Relaxed structures from a DFT study of interstitial H near the interface of orthorhombic HfO2(100) on amorphous Al2O3

They can include metastable forms and reference structures, such as a clean host or a free molecule. Learned potentials proposed many of the starting structures, and made any amorphous part.

A periodic cell (Al54HHf50O181, net moment 1 μB), relaxed in r2SCAN:
286
Lattice="11.2608 0 0 0.0512 11.2991 0 0 0 24.4026" pbc="T T T"
O 7.079 3.948 0.037
O 6.165 1.584 0.089
O 3.603 8.153 0.11
O 7.464 8.688 0.127
O 4.487 10.731 0.096
O 1.381 3.408 0.163
O 4.659 4.465 0.23
O 8.576 6.103 0.154
O 10.043 10.057 0.368
O 8.943 2.175 0.498
O 11.078 6.46 0.532
O 1.811 10.956 0.538
Hf 6.396 11.052 0.939
Hf 1.888 1.664 1.128
Hf 8.817 4.239 1.135
Hf 4.117 6.368 1.053
Hf 11.047 8.336 1.212
Hf 1.056 5.063 1.418
Hf 9.832 0.62 1.547
Hf 5.505 3.023 1.456
Hf 7.506 7.189 1.499
Hf 3.237 9.692 1.46
O 3.752 1.789 1.819
O 8.141 10.89 1.969
O 10.589 4.014 2.072
O 1.53 8.538 2.068
O 5.892 6.13 2.218
O 9.415 7.893 2.398
O 0.423 1.134 2.49
O 7.286 3.391 2.546
O 2.795 5.614 2.523
O 5.082 10.163 2.46
O 6.038 1.189 2.677
O 3.849 7.949 2.713
O 1.621 3.37 2.766
O 8.33 5.636 2.772
O 10.549 10.209 2.832
O 0.39 6.331 3.136
O 7.079 8.491 3.12
O 2.648 10.856 3.148
O 9.364 1.739 3.226
O 4.864 3.901 3.235
Hf 4.327 0.623 3.708
Hf 8.778 9.61 3.685
Hf 11.102 2.87 3.766
Hf 6.563 5.095 3.844
Hf 2.107 7.386 3.774
Hf 7.517 1.815 4.061
Hf 3.049 4.058 4.111
Hf 9.837 6.323 4.063
Hf 5.299 8.607 4.079
Hf 0.802 10.834 4.098
O 3.143 1.986 4.621
O 0.926 8.787 4.649
O 7.679 11.041 4.621
O 9.938 4.285 4.655
O 5.402 6.554 4.691
O 0.133 1.271 5.117
O 2.384 5.803 5.132
O 9.163 8.059 5.063
O 4.655 10.348 5.109
O 6.889 3.512 5.173
O 5.758 1.277 5.333
O 8.035 5.789 5.343
O 1.282 3.527 5.388
O 3.522 8.079 5.353
O 10.306 10.31 5.402
O 8.768 1.993 5.832
O 11.039 6.518 5.833
O 6.559 8.806 5.808
O 2.046 11.022 5.848
O 4.285 4.258 5.856
Hf 1.924 1.766 6.385
Hf 8.688 4.048 6.38
Hf 4.177 6.328 6.388
Hf 10.941 8.576 6.384
Hf 6.471 10.846 6.368
Hf 9.916 0.585 6.709
Hf 5.45 2.831 6.726
Hf 0.933 5.105 6.733
Hf 7.707 7.374 6.681
Hf 3.236 9.638 6.732
O 6.018 6.205 7.236
O 3.75 1.646 7.273
O 10.512 3.932 7.286
O 1.503 8.511 7.295
O 8.268 10.727 7.294
O 0.449 1.08 7.72
O 2.712 5.618 7.729
O 9.463 7.901 7.723
O 7.225 3.373 7.757
O 5.04 10.134 7.78
O 8.385 5.613 7.921
O 6.122 1.112 7.992
O 1.589 3.342 8.031
O 3.867 7.901 7.967
O 10.599 10.121 8.006
O 7.142 8.43 8.448
O 9.363 1.717 8.472
O 4.854 3.896 8.48
O 0.352 6.237 8.493
O 2.688 10.718 8.504
Hf 4.377 0.545 9.016
Hf 11.044 2.813 9.024
Hf 6.543 5.096 8.968
Hf 2.1 7.334 8.998
Hf 8.807 9.634 9.059
Hf 9.755 6.298 9.295
Hf 0.817 10.747 9.271
Hf 7.563 1.832 9.408
Hf 3.062 3.979 9.357
Hf 5.36 8.515 9.382
O 5.256 6.463 9.776
O 3.176 1.919 9.902
O 9.969 4.309 9.929
O 0.921 8.733 9.921
O 7.698 11.106 9.943
O 0.194 1.17 10.285
O 2.369 5.695 10.272
O 6.908 3.539 10.373
O 7.827 5.859 10.431
O 9.334 8.05 10.388
O 4.729 10.273 10.485
O 3.488 8.02 10.642
O 10.256 10.394 10.598
O 5.71 1.295 10.657
O 1.31 3.412 10.696
O 6.781 8.838 10.969
O 8.858 2.038 11.134
O 4.302 4.218 11.203
O 2.079 10.834 11.178
O 11.176 6.572 11.351
Hf 1.896 1.505 11.495
Hf 8.602 4.216 11.601
Hf 4.121 6.258 11.595
H 10.206 6.28 11.615
Hf 11.044 8.788 11.656
Hf 6.51 10.797 11.664
Hf 7.901 7.346 11.92
Hf 0.966 4.93 11.955
Hf 9.968 0.645 12.126
Hf 5.382 2.741 12.128
Hf 3.405 9.501 12.098
O 5.89 6.795 12.317
O 10.446 4.13 12.616
O 3.431 1.952 12.701
O 8.418 10.636 12.657
O 2.459 5.892 12.776
O 1.51 8.512 12.784
O 0.415 1.642 12.895
O 7.103 3.411 12.936
O 6.134 0.939 13.148
O 8.268 5.677 13.105
O 9.693 8.051 13.096
O 11.086 10.343 13.088
O 5.229 9.793 13.153
O 3.822 7.74 13.423
O 7.393 8.22 13.792
O 9.403 1.96 13.879
Al 10.93 2.967 13.909
O 1.403 3.857 13.859
Al 5.637 7.774 13.864
O 2.878 10.441 13.87
Al 2.131 7.157 14.045
Al 8.658 9.48 14.039
Al 2.933 2.859 14.141
O 4.439 3.769 14.107
Al 1.214 9.909 14.176
Al 7.901 2.74 14.327
O 0.353 6.342 14.454
Al 7.663 5.729 14.75
Al 10.179 7.336 14.72
Al 6.389 0.351 14.781
O 5.915 6.075 14.786
Al 4.22 9.931 14.975
Al 4.48 5.136 15.177
O 7.769 10.528 15.22
O 1.59 8.417 15.279
O 8.084 4.13 15.417
Al 1.001 4.936 15.394
O 2.772 5.798 15.36
O 10.021 9.034 15.367
O 6.973 1.829 15.461
O 2.338 2.138 15.533
O 5.282 8.517 15.459
O 10.798 3.841 15.558
O 0.781 10.97 15.609
O 8.918 6.588 15.717
O 5.01 0.015 15.764
Al 1.653 0.934 16.491
O 3.242 9.93 16.496
Al 9.37 3.967 16.646
Al 10.988 9.944 16.562
O 4.447 4.854 16.934
Al 2.225 8.633 16.935
Al 8.186 10.276 16.918
Al 6.106 8.122 16.971
Al 7.307 1.992 17.154
O 1.174 5.213 17.213
O 9.055 2.316 17.269
O 7.842 8.604 17.296
Al 2.934 5.652 17.448
O 6.645 6.433 17.4
O 9.783 10.863 17.421
Al 4.346 10.991 17.455
Al 8.547 6.87 17.636
O 7.262 0.3 17.716
O 0.467 1.405 17.737
O 3.11 7.374 17.745
O 2.798 0.676 17.83
O 0.74 9.173 17.798
O 6.432 3.199 17.922
Al 5.932 4.842 17.894
O 5.341 9.402 17.891
O 8.989 5.068 17.974
Al 10.067 1.188 18.222
O 10.305 7.161 18.224
Al 0.225 5.853 18.575
O 5.04 0.284 19.001
Al 1.647 1.118 19.148
O 3.112 5.355 19.278
Al 0.052 8.338 19.282
Al 6.882 0.118 19.434
O 1.224 7.004 19.466
Al 4.989 9.235 19.579
O 1.672 2.87 19.719
O 5.831 4.949 19.655
O 7.959 6.804 19.703
Al 3.061 7.242 19.735
O 10.159 2.14 19.764
O 10.82 4.761 19.784
O 4.981 7.492 19.846
O 3.21 9.203 19.813
Al 9.01 5.143 19.948
O 0.531 11.171 19.949
O 8.759 0.199 19.962
O 9.788 8.891 20.121
Al 3.049 3.896 20.22
O 4.435 2.84 20.29
O 8.084 3.71 20.303
Al 6.284 6.463 20.325
O 6.426 9.988 20.335
Al 4.434 1.093 20.431
O 6.78 1.627 20.354
Al 0.089 3.222 20.403
Al 6.246 3.381 20.434
O 2.749 0.582 20.5
Al 8.566 1.991 20.619
Al 10.219 10.574 20.642
Al 2.051 10.235 20.729
O 0.821 8.936 20.961
Al 8.87 7.691 21.13
O 9.272 5.988 21.567
O 3.027 7.168 21.785
O 2.524 4.296 21.92
O 4.992 0.316 21.952
O 7.712 8.7 22.038
O 0.22 2.765 22.108
O 6.386 6.249 22.062
Al 6.315 10.274 22.085
O 6.179 3.513 22.255
O 8.698 2.065 22.389
O 0.465 6.336 22.431
Al 0.281 8.093 22.393
O 2.764 10.091 22.408
O 10.259 10.568 22.393
O 5.271 8.885 22.534
Al 2.128 5.897 22.631
Al 3.573 8.543 22.789
Al 1.795 2.988 22.901
O 9.832 7.984 22.893
Al 3.643 0.159 23.102
Al 6.551 7.767 23.102
Al 10.014 5.996 23.287
O 2.731 1.613 23.401
Al 7.232 2.48 23.357
Al 10.144 2.472 23.405
Al 6.011 4.968 23.382
Al 8.813 9.571 23.392
O 7.411 10.86 23.378
O 9.997 4.222 23.773
O 0.822 8.915 23.819
Al 0.269 10.661 23.793
O 11.119 1.117 24.22
O 5.874 6.668 24.315
O 2.409 5.83 24.36

A periodic cell (Al54HHf50O181, charge +1), relaxed in r2SCAN:
286
Lattice="11.2608 0 0 0.0512 11.2991 0 0 0 24.4026" pbc="T T T"
O 6.176 1.587 0.098
O 7.084 3.96 0.052
O 3.61 8.159 0.114
O 7.451 8.714 0.143
O 4.493 10.742 0.092
O 1.374 3.418 0.152
O 4.663 4.474 0.24
O 8.581 6.12 0.153
O 10.052 10.066 0.369
O 8.935 2.184 0.484
O 11.081 6.467 0.529
O 1.815 10.967 0.542
Hf 6.41 11.049 0.932
Hf 1.901 1.678 1.122
Hf 8.827 4.255 1.132
Hf 4.127 6.377 1.056
Hf 11.06 8.345 1.212
Hf 1.066 5.073 1.411
Hf 9.843 0.633 1.541
Hf 5.519 3.029 1.457
Hf 7.515 7.204 1.503
Hf 3.248 9.704 1.456
O 3.765 1.8 1.821
O 8.155 10.904 1.971
O 10.598 4.021 2.066
O 1.545 8.547 2.065
O 5.903 6.149 2.228
O 9.429 7.904 2.402
O 0.436 1.146 2.484
O 7.304 3.401 2.55
O 2.807 5.623 2.52
O 5.097 10.17 2.457
O 6.054 1.199 2.68
O 3.863 7.958 2.714
O 1.636 3.38 2.755
O 8.344 5.649 2.774
O 10.568 10.22 2.821
O 0.404 6.343 3.128
O 7.098 8.505 3.125
O 2.665 10.868 3.143
O 9.379 1.75 3.222
O 4.886 3.915 3.236
Hf 4.343 0.635 3.697
Hf 8.796 9.626 3.678
Hf 11.116 2.884 3.756
Hf 6.584 5.104 3.84
Hf 2.121 7.396 3.767
Hf 7.533 1.83 4.055
Hf 3.067 4.068 4.096
Hf 9.853 6.34 4.059
Hf 5.317 8.616 4.07
Hf 0.819 10.853 4.08
O 3.163 1.999 4.614
O 0.944 8.807 4.64
O 7.695 11.055 4.619
O 9.963 4.303 4.659
O 5.435 6.568 4.697
O 0.152 1.284 5.11
O 2.408 5.811 5.119
O 9.182 8.077 5.069
O 4.676 10.359 5.102
O 6.912 3.527 5.175
O 5.776 1.294 5.333
O 3.542 8.086 5.348
O 1.298 3.536 5.37
O 8.061 5.804 5.356
O 10.318 10.331 5.386
O 8.793 2.015 5.829
O 11.066 6.541 5.819
O 6.579 8.815 5.813
O 2.071 11.038 5.836
O 4.308 4.269 5.851
Hf 1.952 1.78 6.366
Hf 8.714 4.064 6.383
Hf 4.213 6.335 6.376
Hf 10.963 8.598 6.357
Hf 6.488 10.859 6.351
Hf 9.945 0.608 6.691
Hf 5.482 2.855 6.716
Hf 0.963 5.118 6.7
Hf 7.727 7.386 6.683
Hf 3.261 9.655 6.707
O 6.051 6.214 7.25
O 3.777 1.676 7.271
O 10.533 3.951 7.298
O 1.528 8.535 7.276
O 8.283 10.759 7.287
O 0.471 1.103 7.705
O 2.74 5.629 7.7
O 9.498 7.916 7.733
O 7.254 3.389 7.753
O 5.058 10.15 7.771
O 6.146 1.128 7.991
O 1.624 3.354 7.999
O 8.421 5.628 7.963
O 3.898 7.905 7.957
O 10.619 10.145 7.978
O 0.391 6.247 8.445
O 9.383 1.735 8.484
O 4.912 3.933 8.485
O 7.16 8.453 8.456
O 2.71 10.737 8.483
Hf 4.398 0.557 8.995
Hf 11.086 2.829 9.003
Hf 6.605 5.121 8.986
Hf 2.119 7.36 8.954
Hf 8.822 9.673 9.022
Hf 0.843 10.754 9.245
Hf 3.1 3.982 9.315
Hf 9.832 6.384 9.299
Hf 7.577 1.837 9.389
Hf 5.369 8.522 9.369
O 5.337 6.475 9.816
O 3.207 1.936 9.881
O 0.925 8.753 9.886
O 10.101 4.352 10.022
O 7.693 11.106 9.954
O 2.408 5.705 10.213
O 0.199 1.166 10.261
O 7.006 3.571 10.349
O 9.235 8.099 10.381
O 8.044 5.841 10.521
O 4.723 10.288 10.475
O 1.321 3.421 10.639
O 3.493 8.005 10.609
O 10.259 10.386 10.572
O 5.724 1.331 10.665
O 6.719 8.833 11.009
O 11.038 6.63 11.125
O 8.88 2.032 11.163
O 4.333 4.213 11.198
O 2.096 10.85 11.15
Hf 1.914 1.53 11.444
Hf 8.622 4.133 11.629
Hf 4.068 6.231 11.596
Hf 10.997 8.718 11.599
Hf 0.774 5.065 11.686
Hf 6.485 10.804 11.657
Hf 7.833 7.369 11.928
Hf 9.99 0.574 12.076
Hf 3.374 9.484 12.056
Hf 5.331 2.726 12.171
O 5.879 6.756 12.317
O 3.407 1.966 12.695
O 10.509 4.124 12.671
O 2.278 5.771 12.726
O 1.467 8.459 12.737
O 8.39 10.628 12.654
O 0.428 1.592 12.84
O 7.109 3.355 12.932
O 8.327 5.657 13.088
O 9.636 8.05 13.093
O 5.187 9.722 13.15
O 11.056 10.298 13.059
O 6.056 0.894 13.16
O 3.771 7.616 13.325
Al 11.009 2.883 13.848
Al 5.564 7.775 13.845
O 7.351 8.173 13.838
O 2.845 10.382 13.831
O 9.449 2.002 13.943
Al 2.085 7.114 13.981
Al 8.629 9.463 14.033
O 4.411 3.735 14.142
Al 1.177 9.864 14.143
Al 2.957 2.726 14.245
O 1.367 3.634 14.296
Al 7.911 2.737 14.351
O 0.297 6.335 14.491
Al 7.61 5.778 14.707
Al 10.13 7.346 14.719
Al 6.38 0.323 14.782
O 5.865 6.077 14.772
H 10.114 4.782 15.003
Al 4.169 9.963 14.973
Al 4.447 5.126 15.182
O 1.605 8.386 15.238
O 7.757 10.508 15.218
O 2.761 5.828 15.314
O 7.978 4.163 15.409
Al 1.073 5.009 15.437
O 5.147 8.488 15.449
O 9.971 9.02 15.373
O 2.682 1.672 15.497
O 6.989 1.79 15.451
O 10.55 4.148 15.602
O 0.727 10.911 15.573
O 8.886 6.563 15.717
O 5.097 11.253 15.801
Al 1.769 0.697 16.508
O 3.137 10.03 16.479
Al 10.945 9.925 16.554
Al 9.098 4.015 16.777
O 4.407 4.853 16.945
Al 2.208 8.635 16.9
Al 8.165 10.27 16.919
Al 6.028 8.127 16.951
Al 7.27 1.938 17.154
O 9.033 2.317 17.244
O 1.198 5.193 17.241
O 7.779 8.612 17.292
O 6.577 6.464 17.404
O 9.763 10.873 17.419
Al 2.942 5.672 17.521
Al 4.348 10.984 17.486
O 7.245 0.276 17.739
O 0.522 1.376 17.658
Al 8.473 6.913 17.7
O 3.095 7.4 17.742
O 6.478 3.248 17.821
O 0.713 9.154 17.771
O 2.82 0.631 17.948
Al 5.911 4.859 17.893
O 5.26 9.389 17.885
Al 10.122 1.212 18.143
O 8.823 5.117 18.062
O 10.277 7.143 18.224
Al 0.219 5.861 18.587
O 5.048 0.261 19.036
Al 1.639 1.136 19.165
O 3.117 5.38 19.318
Al 0.039 8.345 19.28
Al 6.892 0.108 19.473
O 1.212 7.012 19.467
Al 4.972 9.251 19.593
O 10.15 2.124 19.705
O 1.652 2.896 19.699
O 5.846 4.944 19.656
O 7.922 6.859 19.721
O 10.775 4.755 19.752
Al 3.045 7.275 19.779
O 3.195 9.223 19.834
O 4.952 7.502 19.855
O 0.519 11.185 19.934
O 8.72 0.181 20.04
Al 8.971 5.166 19.984
O 9.779 8.902 20.111
Al 3.039 3.901 20.234
O 6.774 1.655 20.323
O 4.431 2.852 20.294
O 8.088 3.711 20.336
Al 6.254 6.477 20.335
O 6.428 9.961 20.338
Al 4.418 1.1 20.439
Al 0.061 3.222 20.383
Al 6.246 3.393 20.485
O 2.723 0.622 20.559
Al 8.564 1.981 20.613
Al 10.213 10.584 20.649
Al 2.039 10.259 20.743
O 0.811 8.95 20.954
Al 8.858 7.719 21.139
O 9.259 6.014 21.57
O 3.008 7.184 21.789
O 5.001 0.317 21.947
O 2.512 4.301 21.924
O 0.209 2.765 22.086
O 6.369 6.253 22.068
O 7.707 8.716 22.06
Al 6.322 10.269 22.089
O 6.182 3.509 22.285
O 8.706 2.065 22.382
O 0.457 6.345 22.423
Al 0.28 8.106 22.392
O 2.757 10.102 22.419
O 10.278 10.572 22.397
O 5.266 8.888 22.537
Al 2.119 5.903 22.636
Al 3.566 8.555 22.797
Al 1.783 2.986 22.893
O 9.831 8 22.893
Al 3.648 0.171 23.098
Al 6.544 7.775 23.112
Al 10.015 6.011 23.29
O 2.735 1.625 23.407
Al 7.263 2.479 23.385
Al 10.146 2.48 23.398
Al 6.013 4.972 23.398
Al 8.819 9.588 23.401
O 7.419 10.876 23.377
O 9.994 4.232 23.763
O 0.831 8.919 23.82
Al 0.282 10.67 23.795
O 11.124 1.129 24.217
O 5.886 6.673 24.326
O 2.414 5.842 24.36

A periodic cell (Al54HHf50O181, charge +1), relaxed in r2SCAN:
286
Lattice="11.2608 0 0 0.0512 11.2991 0 0 0 24.4026" pbc="T T T"
O 7.092 3.952 0.027
O 6.18 1.585 0.088
O 3.613 8.158 0.107
O 7.456 8.711 0.137
O 4.503 10.734 0.094
O 1.392 3.415 0.166
O 4.671 4.47 0.231
O 8.585 6.116 0.157
O 10.052 10.065 0.367
O 8.968 2.185 0.506
O 11.088 6.471 0.531
O 1.828 10.962 0.537
Hf 6.415 11.047 0.931
Hf 4.129 6.371 1.048
Hf 1.903 1.669 1.126
Hf 8.827 4.246 1.132
Hf 11.06 8.347 1.214
Hf 1.065 5.072 1.411
Hf 9.847 0.626 1.543
Hf 5.52 3.025 1.451
Hf 7.517 7.2 1.5
Hf 3.253 9.696 1.458
O 3.768 1.794 1.823
O 8.157 10.897 1.976
O 10.598 4.028 2.075
O 1.546 8.544 2.067
O 5.904 6.143 2.221
O 9.428 7.899 2.403
O 0.438 1.138 2.489
O 7.301 3.396 2.539
O 2.806 5.619 2.516
O 5.099 10.165 2.459
O 6.054 1.193 2.677
O 3.864 7.953 2.716
O 1.633 3.374 2.762
O 8.341 5.644 2.78
O 10.571 10.207 2.827
O 0.404 6.34 3.137
O 7.098 8.497 3.129
O 2.665 10.862 3.147
O 9.38 1.742 3.229
O 4.883 3.91 3.231
Hf 4.345 0.627 3.699
Hf 8.796 9.615 3.682
Hf 11.114 2.878 3.759
Hf 6.581 5.098 3.839
Hf 2.122 7.389 3.768
Hf 7.532 1.819 4.053
Hf 3.064 4.061 4.095
Hf 9.851 6.329 4.062
Hf 5.318 8.607 4.075
Hf 0.82 10.841 4.086
O 3.166 1.991 4.623
O 7.693 11.043 4.625
O 9.958 4.294 4.662
O 5.429 6.558 4.697
O 0.949 8.798 4.651
O 0.151 1.274 5.116
O 2.406 5.803 5.12
O 9.181 8.065 5.076
O 4.675 10.348 5.107
O 6.908 3.515 5.163
O 5.772 1.281 5.336
O 1.297 3.528 5.378
O 8.059 5.793 5.371
O 3.542 8.077 5.358
O 10.318 10.316 5.394
O 8.79 2.004 5.83
O 4.306 4.265 5.849
O 11.062 6.53 5.83
O 6.578 8.801 5.824
O 2.068 11.029 5.847
Hf 1.943 1.772 6.372
Hf 8.708 4.05 6.386
Hf 4.207 6.325 6.38
Hf 10.962 8.583 6.37
Hf 6.481 10.842 6.355
Hf 9.944 0.595 6.692
Hf 5.466 2.845 6.71
Hf 0.959 5.109 6.707
Hf 7.733 7.374 6.7
Hf 3.247 9.639 6.719
O 3.759 1.675 7.29
O 10.53 3.938 7.292
O 6.047 6.206 7.253
O 1.524 8.511 7.291
O 8.279 10.752 7.299
O 0.469 1.091 7.72
O 7.236 3.374 7.731
O 2.731 5.622 7.705
O 9.503 7.898 7.751
O 5.043 10.14 7.78
O 6.115 1.11 7.989
O 1.616 3.348 8.016
O 8.411 5.621 7.997
O 3.893 7.891 7.975
O 10.621 10.134 7.991
O 9.377 1.717 8.472
O 4.893 3.94 8.481
O 0.386 6.222 8.472
O 7.161 8.448 8.469
O 2.695 10.722 8.505
Hf 4.364 0.556 9.015
Hf 11.081 2.815 9
Hf 6.589 5.114 8.984
Hf 2.118 7.335 8.982
Hf 8.832 9.652 9.033
Hf 7.56 1.786 9.341
Hf 3.088 3.981 9.333
Hf 9.845 6.333 9.343
Hf 0.828 10.744 9.277
Hf 5.359 8.537 9.361
O 5.362 6.488 9.826
O 3.173 1.936 9.915
O 0.93 8.733 9.91
O 7.674 11.078 9.946
O 10.009 4.283 9.97
O 2.43 5.697 10.234
O 0.177 1.164 10.287
O 6.976 3.523 10.294
O 9.253 8.065 10.397
O 4.726 10.284 10.482
O 8.029 5.808 10.602
O 3.514 8.013 10.632
O 10.262 10.357 10.599
O 5.699 1.319 10.677
O 1.284 3.443 10.685
O 6.726 8.835 11.02
O 8.835 1.978 11.126
O 4.339 4.213 11.202
O 11.056 6.559 11.197
O 2.091 10.863 11.178
Hf 1.866 1.54 11.486
Hf 8.582 4.001 11.539
Hf 4.106 6.247 11.598
Hf 11.019 8.686 11.629
Hf 6.483 10.822 11.675
Hf 0.832 5.019 11.871
Hf 7.828 7.421 11.914
Hf 9.981 0.572 12.133
Hf 3.387 9.502 12.08
Hf 5.306 2.72 12.187
O 5.932 6.717 12.352
O 3.389 1.944 12.731
O 10.358 4.155 12.668
O 2.376 5.896 12.706
O 8.391 10.609 12.662
O 1.498 8.488 12.761
O 0.379 1.634 12.893
O 7.074 3.429 12.931
O 9.656 8.037 13.124
O 5.207 9.777 13.149
O 11.07 10.305 13.077
O 6.111 0.938 13.172
O 8.409 5.664 13.228
H 9.365 5.453 13.327
O 3.825 7.672 13.381
O 1.346 3.868 13.838
O 7.372 8.18 13.829
O 9.364 1.974 13.866
Al 10.914 2.955 13.922
Al 5.609 7.746 13.875
O 2.864 10.406 13.864
Al 2.11 7.133 14.016
Al 2.865 2.888 14.142
O 4.401 3.766 14.097
Al 8.635 9.472 14.057
Al 1.196 9.897 14.171
Al 7.877 2.764 14.344
O 0.306 6.333 14.437
Al 6.376 0.359 14.808
O 5.897 6.049 14.788
Al 10.204 7.399 14.779
Al 7.636 5.779 14.903
Al 4.205 9.933 14.98
Al 4.446 5.127 15.178
O 7.739 10.52 15.228
O 2.745 5.79 15.316
O 1.56 8.397 15.262
Al 0.975 4.929 15.385
O 10.007 9.08 15.38
O 6.953 1.847 15.472
O 8.074 4.147 15.451
O 5.246 8.497 15.459
O 2.28 2.19 15.551
O 10.77 3.835 15.568
O 0.776 10.984 15.593
O 4.985 0.02 15.766
O 8.942 6.627 15.76
Al 1.621 0.959 16.497
O 3.218 9.93 16.49
Al 10.981 9.991 16.574
Al 9.368 3.95 16.688
O 4.42 4.859 16.931
Al 2.205 8.628 16.922
Al 8.166 10.275 16.929
Al 6.08 8.123 16.98
Al 7.289 1.996 17.169
O 1.158 5.231 17.203
O 9.033 2.309 17.308
O 7.814 8.606 17.312
O 6.649 6.417 17.354
O 9.755 10.87 17.425
Al 2.913 5.655 17.466
Al 4.317 10.992 17.46
O 7.227 0.301 17.707
Al 8.545 6.889 17.688
O 3.108 7.378 17.726
O 2.78 0.692 17.823
O 0.429 1.389 17.75
O 0.73 9.188 17.788
O 6.406 3.205 17.927
Al 5.907 4.845 17.895
O 5.321 9.413 17.883
O 8.998 5.078 17.991
O 10.303 7.181 18.237
Al 10.032 1.168 18.287
Al 0.22 5.872 18.578
O 5.019 0.272 19.015
Al 1.63 1.13 19.149
O 3.108 5.367 19.281
Al 0.052 8.358 19.284
Al 6.873 0.133 19.429
O 1.23 7.026 19.453
Al 4.991 9.263 19.579
O 1.673 2.886 19.709
O 5.821 4.965 19.652
O 7.956 6.817 19.691
Al 3.064 7.262 19.736
O 10.167 2.183 19.788
O 10.829 4.788 19.8
O 4.988 7.512 19.826
O 3.21 9.217 19.813
O 8.793 0.239 19.903
O 0.522 11.178 19.947
Al 9.016 5.152 19.958
O 9.781 8.909 20.121
Al 3.052 3.904 20.219
O 6.792 1.637 20.349
O 4.435 2.845 20.282
O 8.073 3.731 20.305
Al 6.28 6.477 20.327
O 6.447 9.997 20.33
Al 4.416 1.1 20.435
Al 0.104 3.251 20.418
Al 6.24 3.391 20.429
O 2.732 0.597 20.502
Al 8.572 2.023 20.622
Al 10.219 10.585 20.645
Al 2.049 10.246 20.732
O 0.817 8.947 20.962
Al 8.872 7.706 21.134
O 9.264 6.003 21.569
O 3.029 7.179 21.776
O 4.992 0.321 21.946
O 2.531 4.305 21.917
O 7.713 8.708 22.044
O 0.235 2.779 22.117
O 6.385 6.26 22.06
Al 6.319 10.282 22.081
O 6.173 3.52 22.25
O 8.703 2.077 22.391
O 0.468 6.343 22.427
Al 0.286 8.1 22.394
O 2.767 10.101 22.408
O 10.252 10.582 22.392
O 5.273 8.893 22.524
Al 2.133 5.906 22.625
Al 3.575 8.551 22.786
Al 1.81 2.998 22.906
O 9.837 7.996 22.891
Al 3.65 0.164 23.108
Al 6.55 7.778 23.104
Al 7.228 2.487 23.344
Al 10.019 6.007 23.288
O 2.748 1.624 23.406
Al 10.155 2.482 23.408
Al 6.018 4.975 23.38
Al 8.82 9.583 23.392
O 7.419 10.872 23.369
O 10.005 4.233 23.772
O 0.83 8.924 23.817
Al 0.279 10.67 23.79
O 11.135 1.122 24.217
O 5.886 6.673 24.316
O 2.419 5.838 24.354
